First-principles data

formula & system & theory & remark & result \\
\hline
Si (001) (2×1 phase, Cl-capped elsewhere) & band of the Si-Cl stretch of Cl bonded to Si (one mode per cell) at the reacting site after the step AsCl3(g) → AsCl2* + Cl* (at the two atoms of one dimer (bare Si and bare Si)), simulation cell of 2.4 nm² & r2SCAN+rVV10 & the product may have lower forms & ν̃_harm 547 1/cm \\
clean (0001) face of α-phase Al₂O₃ & band of the rock of CH3 bonded to N (the 3rd highest in wavenumber of 3 such; 2 modes per cell) at the reacting site after the step SiMe3(NMe2) → SiMe3* + NMe2*, simulation cell of 1.4 nm² & DFT (PBEsol) & such values missed their lab check in r2SCAN+rVV10; the product may have lower forms & mean harmonic wavenumber weighted by IR intensity 1052 1/cm \\
bare α-quartz SiO2(0001), closed by siloxane bridges & band of the Hf-N stretch of N bonded to two C and Hf (mixed with the torsion of CH3 bonded to C; one mode per cell) at the reacting site after the step Hf(NEtMe)4 → Hf(NEtMe)3* + NEtMe*, simulation cell of 1.4 nm² & r2SCAN+rVV10 & such values missed their lab check in r2SCAN+rVV10; the product may have lower forms & ν̃_harm 302 1/cm; harmonic freq. (deuterated, H → D) 261 1/cm \\
zinc-blende SiGe & Si vacancy neighboring the H interstitial (V_Si–Hᵢ), an ordered alloy, charge +1, C3v symmetry, local vibrational mode: the 2nd highest of 2, a bend or wag of H across its bond to Ge, 2-fold degenerate & RPBE at r2SCAN's lattice & the cell may be too small & harmonic frequency calculated in the 64-atom host supercell with one k-point 527 1/cm \\
β-Si₃N₄(0001) with NH₂ and NH coverages of 6.0 and 6.0 nm⁻² & band of the antisymmetric N-H stretch of weakly hydrogen-bonded NH2 bonded to Si (5 modes per cell) at the reacting site before the step N-H* + Hf(NMe2)4 → N-Hf(NMe2)3* + HNMe2, simulation cell of 1.5 nm² & rev-vdW-DF2 & such values missed their lab check in r2SCAN+rVV10 & mean harmonic wavenumber weighted by IR intensity 3491 1/cm \\
hydroxylated (1̄11) face of monoclinic-phase HfO₂ with singly coordinated OH at 2.3 nm⁻² and bridging OH at 2.3 nm⁻² & band of the Hf-O stretch of OH bonded to two Hf (mixed with the skeletal bend at Hf bonded to three Cl and three O; one mode per cell) at the reacting site before the step O-HfCl3* + H2O → O-HfCl2(OH)* + HCl (earlier: HfCl4 binds at O-H and loses Cl as HCl), simulation cell of 1.3 nm² & DFT (PBEsol) & such values missed their lab check in r2SCAN+rVV10; less sure, as it couples to atoms that were held & ν̃_harm 425 1/cm \\
clean Mo(110) surface & band of the skeletal bend at S bonded to C and three Mo (mixed with the Mo-S stretch of S bonded to C and three Mo; skeletal bend at Mo bonded to 10 Mo and S; one mode per cell) at the reacting site after the step EtSH → SEt* + H* (EtSH dissociates at a bond to H), simulation cell of 1.1 nm² & DFT (PBEsol) & such values missed their lab check in r2SCAN+rVV10; the product may have lower forms & ν̃_harm 382 1/cm \\
gaseous IrI3 & name: iridium triiodide & ωB97X-D3(BJ) & a ground state's spin is unsure & harm. freq. (mode 1/6, ascending) 44 1/cm; harm. freq. (mode 2/6, ascending) 45 1/cm; harm. freq. (mode 3/6, ascending) 52 1/cm; harm. freq. (mode 4/6, ascending) 226 1/cm; harm. freq. (mode 5/6, ascending) 249 1/cm; harm. freq. (mode 6/6, ascending) 249 1/cm \\